r2SCAN+rVV10 gives H/Ag(111) with 6.9 H atoms nm⁻² adsorbed on the originally clean surface (0.86 nm² slab cell) a mean Bader charge (added H bonded to 3 Ag, in an fcc hollow) of -0.23 e and a mean H-Ag bond length (added H bonded to 3 Ag, in an fcc hollow) of 1.902 Å. r2SCAN+rVV10 gives initially bare α-Al2O3(1-102), after replacing 0.8 O per nm² by S (1.22 nm² cell) a mean Bader charge (added S bonded to 2 Al) of -1.55 e and a mean S-Al bond length (added S bonded to 2 Al) of 2.257 Å. r2SCAN+rVV10 gives S/Ru(10-10) with 4.4 S atoms nm⁻² adsorbed on the originally clean surface (0.92 nm² slab cell) (remark: r2SCAN+rVV10's magnetism here may be an artefact) a mean Bader charge (added S bonded to 4 Ru) of -0.54 e and a mean S-Ru bond length (added S bonded to 4 Ru) of 2.374 Å. r2SCAN+rVV10 gives initially bare NbN(100), after replacing 1.3 N per nm² by 3 Cl each (0.78 nm² cell) a mean Bader charge (added Cl bonded to 1 Nb) of -0.62 e and a mean Cl-Nb bond length (added Cl bonded to 1 Nb) of 2.380 Å. r2SCAN+rVV10 predicts that 4H-SiC(0001), with one H on each top Si atom, after replacing 1.0 H per nm² by I (0.98 nm² cell) (remark: on the hexagonally stacked one of this polytype's two terraces) has a mean Bader charge (added I bonded to 1 Si) of -0.58 e and a mean I-Si bond length (added I bonded to 1 Si) of 2.487 Å. r2SCAN+rVV10 gives initially bare Cu2O(111), after adsorbing 4.8 HBr per nm² (1.24 nm² cell) (remark: a rebuilt layer, which a real surface needn't reach) a mean Bader charge (added Br bonded to 1 Cu) of -0.53 e and a mean Br-Cu bond length (added Br bonded to 1 Cu) of 2.219 Å. r2SCAN+rVV10 predicts that α-quartz SiO2(10-10) with 7.6 vicinal silanols per nm², after replacing 7.6 OH per nm² by Cl (1.31 nm² slab cell) has a mean Bader charge (added Cl bonded to 1 Si) of -0.78 e and a mean Cl-Si bond length (added Cl bonded to 1 Si) of 2.016 Å. r2SCAN+rVV10 gives tetragonal SrTiO3(001) with SrO termination, initially bare, after uptake of 5.0 HBr/nm² (1.21 nm² slab cell) (remark: a rebuilt layer, which a real surface needn't reach) a mean Bader charge (added H bonded to 1 O) of 0.58 e and a mean H-O bond length (added H bonded to 1 O) of 0.974 Å.